Relaxed structures from a DFT study of these cases:
- interstitial B in ZrC (Fm-3m)
- a neutral C vacancy in ZrC (Fm-3m)
- B trapped at a vacancy of C in ZrC (Fm-3m)
- a neutral Zr vacancy in ZrC (Fm-3m); reconstructed, with host C displaced off the lattice sites
- B trapped at a vacancy of Zr in ZrC (Fm-3m)
- B migration by the interstitial mechanism in ZrC (Fm-3m)

They can include metastable forms, forms that only their symmetry keeps from distorting, and reference structures, such as a clean host or a free molecule. Many lattices were held, and may come from another functional. Learned potentials proposed many of the starting structures, and made any amorphous part.

A supercell (1 B, 64 C and 64 Zr atoms), relaxed in r2SCAN:
129
Lattice="0 9.4237 9.4237 9.4237 0 9.4237 9.4237 9.4237 0" pbc="T T T"
Zr 0.01 0.005 0.011
Zr 7.061 7.056 0.011
C 7.05 7.052 2.358
Zr 7.067 9.423 2.356
C 9.438 9.441 2.358
C 2.472 2.552 2.473
C 4.513 4.598 2.477
B 3.349 3.733 3.348
C 2.477 4.597 4.513
C 7.087 4.713 4.717
C 4.718 7.069 4.718
Zr 7.078 7.08 4.713
C 9.424 7.068 4.703
Zr 4.713 9.427 4.713
C 7.067 9.425 4.709
Zr 9.413 9.415 4.712
C 11.778 9.407 4.718
C 9.423 11.773 4.718
C 4.758 2.311 4.759
Zr 4.819 4.746 4.82
Zr 11.748 11.679 4.811
C 7.08 2.349 7.08
C 4.717 4.713 7.088
Zr 7.084 4.713 7.084
C 9.418 4.712 7.056
Zr 0.01 7.056 7.061
C 2.357 7.052 7.05
Zr 4.712 7.08 7.079
C 7.066 7.074 7.067
Zr 9.416 7.077 7.056
C 11.778 7.074 7.056
Zr 2.356 9.423 7.067
C 4.708 9.425 7.067
Zr 7.067 9.426 7.067
C 9.418 9.425 7.066
Zr 11.778 9.41 7.082
C 14.141 9.412 7.079
C 7.068 11.781 7.068
Zr 9.413 11.78 7.076
C 11.779 11.772 7.085
Zr 14.148 11.767 7.081
Zr 7.066 14.134 7.066
C 9.438 14.133 7.05
Zr 11.793 14.125 7.089
C 9.435 2.362 9.435
C 7.056 4.712 9.419
Zr 9.363 4.725 9.364
C 11.756 4.735 9.354
Zr 14.115 4.707 9.408
C 4.703 7.068 9.424
Zr 7.056 7.077 9.416
C 9.402 7.089 9.402
Zr 11.765 7.127 9.365
C 14.128 7.055 9.435
C 2.358 9.441 9.438
Zr 4.711 9.415 9.413
C 7.066 9.425 9.418
Zr 9.416 9.436 9.416
C 11.778 9.435 9.418
Zr 14.143 9.425 9.426
C 16.493 9.421 9.43
C 4.718 11.773 9.424
Zr 7.076 11.78 9.414
C 9.424 11.787 9.424
Zr 11.781 11.784 9.433
C 14.14 11.774 9.435
Zr 16.488 11.771 9.425
C 7.05 14.133 9.439
Zr 9.423 14.14 9.423
C 11.776 14.138 9.401
Zr 14.132 14.134 9.433
C 9.424 16.491 9.424
Zr 11.776 16.492 9.423
Zr 11.534 4.95 11.534
Zr 4.811 11.678 11.749
C 9.353 4.735 11.757
C 7.056 7.074 11.779
Zr 9.365 7.127 11.766
C 11.755 7.134 11.755
Zr 14.116 7.082 11.786
C 4.718 9.407 11.778
Zr 7.082 9.409 11.779
C 9.417 9.435 11.779
Zr 11.78 9.45 11.78
C 14.134 9.409 11.783
C 7.085 11.772 11.779
Zr 9.432 11.784 11.781
C 11.781 11.789 11.781
Zr 14.134 11.78 11.781
C 16.504 11.78 11.784
Zr 18.831 11.797 11.783
Zr 7.088 14.125 11.793
C 9.4 14.138 11.776
Zr 11.778 14.137 11.778
C 14.125 14.134 11.781
Zr 16.463 14.134 11.778
Zr 9.423 16.492 11.776
C 11.777 16.514 11.777
Zr 14.13 16.482 11.781
Zr 11.79 18.828 11.791
Zr 9.407 4.707 14.115
C 9.435 7.055 14.129
Zr 11.786 7.082 14.117
C 7.079 9.412 14.142
Zr 9.426 9.425 14.143
C 11.782 9.409 14.134
Zr 7.08 11.767 14.149
C 9.435 11.774 14.14
Zr 11.781 11.78 14.134
C 14.139 11.776 14.139
Zr 16.487 11.779 14.135
Zr 9.433 14.134 14.132
C 11.781 14.134 14.125
Zr 14.134 14.134 14.134
C 16.505 14.132 14.136
Zr 11.781 16.482 14.13
C 14.14 16.481 14.14
Zr 16.488 16.489 14.142
Zr 14.148 18.834 14.149
C 9.429 9.421 16.493
Zr 9.424 11.771 16.489
C 11.784 11.78 16.505
Zr 14.134 11.779 16.488
Zr 11.778 14.134 16.463
C 14.136 14.132 16.506
Zr 14.142 16.489 16.489
C 16.494 16.485 16.494
Zr 16.502 18.835 16.502
Zr 11.783 11.797 18.831

A supercell (1 B, 63 C and 64 Zr atoms), relaxed in r2SCAN:
128
Lattice="0 9.4237 9.4237 9.4237 0 9.4237 9.4237 9.4237 0" pbc="T T T"
Zr 0 -0.001 0
Zr 4.711 4.71 0.001
B 2.356 2.355 2.356
C 4.719 4.718 2.356
Zr 7.07 4.716 2.356
Zr 4.718 7.069 2.356
C 7.068 7.067 2.356
Zr 9.418 7.064 2.356
Zr 7.065 9.417 2.356
C 9.416 9.415 2.357
Zr 4.711 -0.001 4.711
C 4.719 2.354 4.719
Zr 7.07 2.355 4.718
Zr 0 4.71 4.711
C 2.355 4.718 4.719
Zr 4.712 4.71 4.712
C 7.068 4.712 4.713
Zr 9.423 4.712 4.713
Zr 2.356 7.069 4.718
C 4.713 7.067 4.713
Zr 7.068 7.067 4.714
C 9.422 7.065 4.714
Zr 11.779 7.065 4.717
Zr 4.713 9.422 4.713
C 7.066 9.421 4.714
Zr 9.424 9.423 4.711
C 11.779 9.414 4.721
Zr 7.066 11.778 4.717
C 9.415 11.778 4.721
Zr 11.779 11.778 4.756
Zr 4.718 2.355 7.07
C 7.068 2.355 7.068
Zr 9.418 2.354 7.065
Zr 2.356 4.716 7.07
C 4.713 4.712 7.069
Zr 7.068 4.713 7.068
C 9.422 4.712 7.067
Zr 11.779 4.716 7.066
C 2.356 7.066 7.068
Zr 4.714 7.067 7.068
C 7.068 7.067 7.068
Zr 9.422 7.067 7.068
C 11.779 7.066 7.068
Zr 2.355 9.417 7.065
C 4.713 9.421 7.067
Zr 7.068 9.421 7.068
C 9.422 9.421 7.07
Zr 11.78 9.417 7.07
C 14.137 9.421 7.069
Zr 4.717 11.778 7.066
C 7.068 11.778 7.068
Zr 9.418 11.778 7.07
C 11.779 11.778 7.068
Zr 7.068 14.136 7.068
C 9.422 14.136 7.069
Zr 9.421 16.49 7.067
Zr 7.065 2.354 9.418
C 9.416 2.355 9.416
Zr 4.713 4.712 9.423
C 7.066 4.712 9.422
Zr 9.424 4.71 9.424
C 11.779 4.72 9.415
Zr 2.356 7.064 9.418
C 4.713 7.065 9.422
Zr 7.068 7.067 9.422
C 9.422 7.068 9.423
Zr 11.78 7.069 9.418
C 14.137 7.068 9.422
C 2.356 9.415 9.416
Zr 4.711 9.423 9.424
C 7.069 9.421 9.423
Zr 9.423 9.422 9.423
C 11.78 9.424 9.425
Zr 14.136 9.422 9.423
C 16.491 9.422 9.423
C 4.72 11.778 9.415
Zr 7.07 11.778 9.418
C 9.425 11.779 9.425
Zr 11.779 11.778 9.425
C 14.135 11.778 9.424
C 7.069 14.136 9.422
Zr 9.423 14.135 9.423
C 11.779 14.134 9.424
Zr 7.067 16.49 9.421
C 9.422 16.489 9.423
Zr 7.066 4.716 11.78
C 9.415 4.72 11.78
Zr 11.779 4.755 11.78
Zr 4.717 7.065 11.78
C 7.067 7.067 11.78
Zr 9.418 7.069 11.78
C 11.779 7.067 11.78
C 4.721 9.414 11.78
Zr 7.07 9.417 11.78
C 9.425 9.424 11.78
Zr 11.779 9.424 11.78
C 14.135 9.423 11.78
Zr 4.756 11.778 11.78
C 7.068 11.778 11.78
Zr 9.425 11.778 11.78
C 11.779 11.778 11.78
Zr 14.134 11.778 11.78
C 16.491 11.778 11.78
Zr 18.803 11.778 11.78
C 9.424 14.134 11.78
Zr 11.779 14.133 11.78
C 14.134 14.133 11.78
C 11.779 16.49 11.78
Zr 11.78 18.802 11.78
C 9.422 7.068 14.137
C 7.069 9.421 14.137
Zr 9.423 9.422 14.136
C 11.779 9.423 14.135
C 9.424 11.778 14.135
Zr 11.78 11.778 14.134
C 14.134 11.778 14.134
C 11.779 14.133 14.135
Zr 14.136 14.135 14.136
C 16.489 14.135 14.137
C 14.136 16.488 14.137
Zr 16.491 16.49 14.137
C 9.423 9.422 16.491
C 11.779 11.778 16.491
C 14.136 14.135 16.49
Zr 14.137 16.49 16.491
C 16.491 16.49 16.492
Zr 16.491 18.844 16.491
Zr 11.78 11.779 18.803

A supercell (1 B, 64 C and 63 Zr atoms), relaxed in r2SCAN:
128
Lattice="0 9.4237 9.4237 9.4237 0 9.4237 9.4237 9.4237 0" pbc="T T T"
Zr 4.711 4.71 0.001
C 9.409 10.076 0.738
C 9.47 9.547 2.155
Zr 0.01 2.414 2.423
C 2.367 2.354 2.363
Zr 2.363 4.726 2.375
C 4.712 4.712 2.363
Zr 7.062 4.708 2.363
Zr 4.706 7.059 2.363
C 7.063 7.068 2.367
Zr 11.813 9.445 2.458
Zr 4.729 0 4.727
Zr 2.368 2.378 4.737
C 4.72 2.357 4.723
C 2.36 4.722 4.726
Zr 4.717 4.714 4.724
C 7.073 4.708 4.72
C 4.71 7.067 4.717
Zr 7.071 7.068 4.711
C 9.424 7.09 4.696
Zr 11.773 7.064 4.718
C 7.082 9.427 4.696
Zr 9.416 9.448 4.736
C 11.778 9.431 4.666
C 9.426 11.793 4.731
C 9.428 9.427 7.044
C 7.09 2.334 7.093
C 4.715 4.71 7.077
Zr 7.079 4.698 7.076
C 9.426 4.692 7.091
Zr 11.768 4.709 7.065
C 2.338 7.103 7.1
Zr 4.709 7.075 7.077
C 7.072 7.064 7.071
Zr 9.423 7.066 7.066
C 11.774 7.064 7.064
C 4.71 9.423 7.074
Zr 7.075 9.423 7.059
Zr 11.784 9.425 7.08
C 14.143 9.418 7.067
Zr 4.705 11.767 7.074
C 7.067 11.779 7.068
Zr 9.425 11.79 7.075
C 11.784 11.784 7.077
Zr 14.144 11.774 7.074
Zr 11.774 14.138 7.068
C 9.42 14.154 7.084
Zr 11.804 2.433 9.444
C 11.767 4.649 9.431
C 7.086 4.678 9.429
Zr 9.418 4.75 9.443
C 9.423 7.036 9.423
Zr 16.44 7.022 9.425
C 4.699 7.072 9.423
Zr 7.074 7.058 9.422
Zr 11.781 7.078 9.423
C 14.117 7.051 9.423
B 18.155 8.805 9.42
C 16.581 9.313 9.407
Zr 4.816 9.424 9.424
C 7.043 9.419 9.418
Zr 9.434 9.426 9.42
C 11.788 9.42 9.418
Zr 14.142 9.402 9.417
C 4.698 11.762 9.426
Zr 7.077 11.787 9.424
C 9.426 11.801 9.424
Zr 11.78 11.769 9.422
C 14.165 11.766 9.423
Zr 16.481 11.762 9.432
C 7.06 14.122 9.425
Zr 9.394 14.134 9.416
Zr 14.139 14.128 9.423
C 11.77 14.199 9.425
Zr 11.775 16.419 9.423
C 9.353 16.71 9.434
C 9.48 2.003 9.548
C 9.425 4.721 11.788
Zr 4.707 7.074 11.771
C 7.064 7.065 11.777
Zr 9.422 7.072 11.781
C 11.78 7.07 11.783
C 4.702 9.423 11.768
Zr 7.076 9.424 11.786
C 9.427 9.427 11.764
Zr 11.781 9.424 11.766
C 14.155 9.419 11.775
Zr 16.458 9.418 11.787
Zr 4.714 11.778 11.781
C 7.072 11.781 11.783
Zr 9.425 11.783 11.773
C 11.78 11.785 11.776
Zr 14.137 11.779 11.777
C 16.493 11.772 11.779
Zr 11.775 14.133 11.781
C 14.131 14.135 11.779
Zr 16.486 14.136 11.782
C 9.42 14.165 11.773
Zr 9.418 16.481 11.773
C 11.758 16.526 11.753
C 9.422 7.067 14.127
Zr 11.78 7.06 14.122
C 7.06 9.424 14.121
Zr 9.408 9.419 14.105
Zr 14.134 9.422 14.132
Zr 7.068 11.779 14.132
C 9.425 11.788 14.136
Zr 11.78 11.789 14.115
C 14.132 11.78 14.135
Zr 16.484 11.786 14.144
Zr 9.421 14.126 14.138
C 11.775 14.136 14.135
Zr 14.128 14.134 14.133
C 16.488 14.138 14.139
C 14.131 16.49 14.133
Zr 16.484 16.487 14.13
Zr 9.421 4.734 14.153
C 11.79 9.425 14.156
C 9.433 9.428 16.388
Zr 11.755 9.424 16.38
Zr 9.416 7.122 16.491
Zr 7.094 9.409 16.477
Zr 9.433 11.721 16.475
C 11.762 11.748 16.521
C 14.129 14.13 16.493
Zr 16.484 14.134 16.486
Zr 14.127 16.482 16.483
C 16.486 16.489 16.484

A supercell (1 B, 64 C and 63 Zr atoms), relaxed in r2SCAN:
128
Lattice="0 9.4237 9.4237 9.4237 0 9.4237 9.4237 9.4237 0" pbc="T T T"
Zr 4.721 4.723 0.001
C 9.463 9.532 2.057
C 7.081 7.086 2.344
Zr 0.01 2.402 2.403
C 2.366 2.354 2.354
Zr 2.364 4.729 2.373
C 4.718 4.718 2.358
Zr 7.07 4.714 2.355
Zr 4.714 7.068 2.355
Zr 11.804 9.442 2.446
Zr 4.721 0 4.723
Zr 2.364 2.373 4.729
C 4.718 2.358 4.718
Zr 7.07 2.355 4.714
C 2.362 4.719 4.719
Zr 4.72 4.717 4.717
C 7.076 4.714 4.714
Zr 9.421 4.71 4.71
Zr 2.357 7.061 4.704
C 4.715 7.071 4.711
Zr 7.076 7.073 4.703
C 9.424 7.091 4.687
Zr 11.77 7.064 4.714
C 7.085 9.428 4.69
Zr 9.413 9.446 4.745
C 11.773 9.431 4.657
C 9.426 11.787 4.721
C 9.425 9.424 7.041
C 7.081 2.344 7.086
Zr 4.714 2.355 7.069
Zr 2.357 4.704 7.061
C 4.715 4.71 7.071
Zr 7.076 4.703 7.073
C 9.424 4.687 7.091
Zr 11.77 4.714 7.064
C 2.348 7.091 7.091
Zr 4.712 7.075 7.075
C 7.074 7.066 7.066
Zr 9.423 7.068 7.068
C 11.771 7.063 7.063
C 4.705 9.422 7.074
Zr 7.075 9.423 7.059
Zr 11.782 9.424 7.079
C 14.125 9.421 7.061
Zr 4.706 11.769 7.075
C 7.065 11.777 7.066
Zr 9.424 11.786 7.075
C 11.78 11.782 7.073
C 9.421 14.137 7.073
Zr 9.422 16.492 7.069
Zr 11.804 2.446 9.443
C 7.085 4.689 9.428
Zr 9.413 4.744 9.446
C 11.773 4.656 9.431
C 9.424 7.041 9.425
C 4.705 7.074 9.422
Zr 7.075 7.058 9.423
Zr 11.782 7.079 9.424
C 14.125 7.061 9.421
Zr 4.816 9.426 9.426
C 7.045 9.42 9.42
Zr 9.432 9.426 9.426
C 11.785 9.421 9.421
Zr 14.136 9.411 9.411
C 16.574 9.36 9.36
C 4.702 11.766 9.425
Zr 7.078 11.791 9.425
C 9.426 11.794 9.425
Zr 11.777 11.77 9.424
C 14.154 11.772 9.422
Zr 16.477 11.762 9.427
C 7.068 14.129 9.423
Zr 9.398 14.135 9.41
Zr 14.138 14.128 9.422
C 11.775 14.189 9.422
Zr 11.771 16.408 9.416
C 9.385 16.672 9.38
C 9.463 2.057 9.533
C 18.792 10.066 10.066
C 11.759 16.525 11.746
C 9.426 4.72 11.787
Zr 4.706 7.075 11.769
C 7.065 7.066 11.778
Zr 9.424 7.074 11.786
C 11.78 7.073 11.783
C 4.702 9.425 11.766
Zr 7.078 9.425 11.792
C 9.426 9.425 11.795
Zr 11.777 9.424 11.77
C 14.154 9.421 11.772
Zr 16.477 9.427 11.762
Zr 4.715 11.779 11.779
C 7.074 11.783 11.783
Zr 9.425 11.778 11.778
C 11.775 11.781 11.782
Zr 14.136 11.777 11.777
C 16.493 11.773 11.773
Zr 11.773 14.129 11.782
C 14.131 14.135 11.778
Zr 16.485 14.138 11.782
C 9.422 14.161 11.77
Zr 9.427 16.495 11.751
C 9.422 7.072 14.137
C 7.068 9.423 14.129
Zr 9.398 9.41 14.135
Zr 14.138 9.422 14.128
Zr 11.773 11.781 14.129
C 14.131 11.778 14.135
Zr 16.485 11.782 14.138
C 11.774 14.135 14.136
Zr 14.125 14.132 14.132
C 16.489 14.135 14.135
Zr 18.844 14.145 14.145
C 14.129 16.491 14.131
Zr 16.483 16.485 14.133
C 11.775 9.422 14.189
C 9.422 11.77 14.161
Zr 11.771 9.416 16.408
C 11.759 11.746 16.526
Zr 9.427 11.751 16.495
C 14.129 14.131 16.491
Zr 16.483 14.133 16.486
Zr 14.129 16.484 16.484
C 16.479 16.481 16.481
Zr 16.486 18.837 16.491
C 9.386 9.379 16.672
B 18.356 18.354 18.354
Zr 16.486 16.491 18.837
